When Sc₂S₃ (Immm) is calculated with r2SCAN, the magnetic moment per atom is 0.00 Bohr magnetons per atom. When Fe₇Pt₆ (R-3m) is calculated with r2SCAN, the magnetic moment per atom is 1.71 Bohr magnetons per atom. When K₃BrCl₂ (Immm) is calculated with optB86b-vdW, the magnetic moment per atom is 0.00 Bohr magnetons per atom. When ScZr₂N₃ (I4/mmm) is calculated with r2SCAN, the magnetic moment per atom is 0.00 Bohr magnetons per atom. We ran r2SCAN on Hf₂Mn₃Ni (R-3m) and found that its magnetic moment per atom is 1.29 Bohr magnetons per atom. We ran r2SCAN on HfZrO₄ (P2₁/c) and found that its magnetic moment per atom is 0.00 Bohr magnetons per atom. When Y4ThAs5 (Immm) is calculated with r2SCAN, the magnetic moment per atom is 0.00 Bohr magnetons per atom. We ran r2SCAN on Y₃Bi₂Te (Immm) and found that its magnetic moment per atom is 0.00 Bohr magnetons per atom. When hexagonal ZnIn₂S₄ (P-3m1) is calculated with HSE06+D3, the magnetic moment per atom is 0.00 Bohr magnetons per atom. We ran r2SCAN on sulvanite-type Cu₃VTe₄ (P-43m) and found that its magnetic moment per atom is 0.00 Bohr magnetons per atom. We ran HSE06+D3 on wurtzite InAs (P6₃mc) and found that its magnetic moment per atom is 0.00 Bohr magnetons per atom. When CaRhBi (Pnma) is calculated with r2SCAN+rVV10, the magnetic moment per atom is 0.00 Bohr magnetons per atom.